{"formula": "3C-silicon carbide", "case": "complex of a B substitutional on Si and a Si vacancy defect, 3C polytype, charge -1, spin 1, about Cs symmetry, nucleus: C with 3 Si at 1.84 Å, with the most spin", "xc": "DD-PBE0 on HSE06 geometries", "remark": "the ground state is unsure; may be spin-contaminated", "¹³C isotropic hyperfine parameter a_iso [MHz]": 52.4, "b(¹³C) (where A∥ = a + 2b) [MHz]": 28.3, "atomic spin population (Voronoi partitioning) [electrons]": 0.655}
{"formula": "MoO2Cl2(ads) → MoO2Cl(ads) + Cl(ads) on Si-terminated tetragonal MoSi2(112), N(CH3)2-precovered at 4.0 nm⁻²", "case": "periodic surface cell of 1.24 square nanometres", "xc": "optB88-vdW//rev-vdW-DF2", "remark": "the same calculation in rev-vdW-DF2 missed its lab check on clean surfaces' barriers; the surface itself rearranges; it may split as it lands; the saddle has no imaginary mode on a rigid slab", "transition-state energy relative to the adsorbed reactant [eV]": 0.15}
{"formula": "pristine GaN(10-10) after adsorption of 1.0 HBr/nm²", "case": "in-plane supercell area: 0.99 nm2", "xc": "r2SCAN+rVV10", "mean Bader charge per added hydrogen atom bonded to 1 N [e]": 0.38, "mean H-N bond length for added hydrogen bonded to 1 N [Å]": 1.021}
{"formula": "MoN (molybdenum mononitride)", "sg": "Pnma, orthorhombic", "case": "vacancy-mediated migration of Ga, Mo-site substitution plus Mo vacancy, b < c < a cell convention", "xc": "optB86b-vdW on r2SCAN geometries", "remark": "not checked against measurements; the perfect host can distort, which makes this less sure; a structure wasn't relaxed in its final electronic state; activation energies built on it missed their lab check", "migration energy in the (100) plane [eV]": 3.31, "upper bound on the migration barrier for three-dimensional diffusion [eV]": 3.61, "peak energy of the highest impurity–vacancy exchange step, measured from the most strongly bound impurity–vacancy pair [eV]": 0.99}
{"formula": "diffusion of the O self-interstitial along the (111) twin boundary in monoclinic HfO2", "case": "charge state of the defect: -2", "xc": "HSE06", "remark": "the same calculation in r2SCAN missed its lab check; no finite-size charge correction; the two grains differ in potential", "migration energy barrier in the [1-10] direction [eV]": 1.80, "activation energy for in-plane migration normal to [1-10] [eV]": 1.93, "lowest activation energy for migration along the boundary minus that in the bulk [eV]": 1.56}
{"formula": "low quartz (silica)", "case": "Bi substitutional on Si, charge 0, spin 1/2, about C1 symmetry, nucleus: O with 1 Si at 1.61 Å and 1 Bi at 2.02 Å, 3.38 Å from the atom with the most spin", "xc": "HSE06", "oxygen-17 hyperfine interaction tensor eigenvalue closest to zero [MHz]": -31.7, "¹⁷O A-tensor eigenvalue of intermediate magnitude [MHz]": -31.8, "oxygen-17 hyperfine interaction tensor eigenvalue farthest from zero [MHz]": -87.5, "core spin-polarisation contribution to A_iso(¹⁷O) [MHz]": 14.4}
{"formula": "Si(111) with every top Si atom bearing a single H", "case": "etch step OH(g) → OH (on its neighbour Si and a further Si), with the surface's Si-Si parted (the first reaction of OH• near the Si-Si back bond of (*Si)2Si(OH)2; once the site has reacted with 1 H2O), in-plane supercell area: 1.15 nm2", "xc": "r2SCAN+rVV10", "remark": "this method missed its lab check on barriers; a barrierless path may exist; a lower path may exist; another bond may react more easily; its electronic state is in doubt; semilocal DFT tends to lower or remove radicals' barriers", "energy barrier referenced to an intermediate [eV]": 0.27, "ETS relative to the separated reactants [eV]": -1.78, "reverse barrier height referenced to an intermediate [eV]": 0.03, "largest cumulative energy rise between any state and a later one on the reaction pathway [eV]": 0.27}
{"formula": "HfZrO4 (HZO)", "sg": "Pc, monoclinic", "case": "complex of a C substitutional on O and a Sc substitutional on Hf, polar orthorhombic phase, Hf and Zr in alternate (001) planes, charge 0, spin 1/2, on the O site with 2 Hf and 1 Zr at a mean 2.11 Å, about C1 symmetry, nucleus: Hf with 6 O at 2.09 to 2.39 Å and 1 C at 2.23 Å, 2.23 Å from the atom with the most spin", "xc": "r2SCAN on HSE06 geometries", "remark": "this charge is never the stable one; the isotropic part lacks core polarization", "isotropic hyperfine coupling constant of ¹⁷⁷Hf [MHz]": 202, "dipolar ¹⁷⁷Hf hyperfine coupling constant T (A∥ = a_iso + 2T) [MHz]": 16.0}
{"formula": "α-Al2O3", "sg": "R-3c", "case": "interstitial Ag, charge 0, spin 1/2, about C3 symmetry, nucleus: Al with 3 O at 1.78 Å and 1 Ag at 2.17 Å, with the most spin", "xc": "r2SCAN on HSE06 geometries", "remark": "this charge is never the stable one", "e²qQ/h of ²⁷Al [MHz]": -18.1, "atomic spin population (Voronoi partitioning) [electrons]": 0.308}
{"formula": "a Si vacancy near the interface of Si2N2O on Si(001)", "case": "9.0 Å into the Si from interface 2, at a site bonded to 4 Si", "xc": "HSE06", "remark": "one site in one model; this method missed its lab check", "A_iso(29Si) of the atom with the highest spin population, q = +1 [MHz]": -246.4}
{"formula": "hafnium substituting for gallium near the interface of amorphous Al2O3 on amorphous InGaZnO4", "case": "site in the amorphous InGaZnO4 film, 0.4 Å off interface 2, CN = 5 (O)", "xc": "r2SCAN", "remark": "one site in one model; shallow levels aren't counted", "most stable charge state over the full EF range of the a-InGaZnO4 bandgap [e]": 1}
{"formula": "reaction IrCl3* + Si* → IrCl2* + SiCl* on Si-terminated IrSi(011) (axes b < a < c) precovered with 7.6 Si per nm²", "case": "periodic surface cell of 1.57 square nanometres", "xc": "optB88-vdW//rev-vdW-DF2", "remark": "the same calculation in rev-vdW-DF2 missed its lab check on clean surfaces' barriers; the surface itself rearranges; the clean surface was searched harder than the layer; the clean surface's value is doubtful", "TS energy shift, covered minus clean surface, gas-referenced [eV]": -0.79}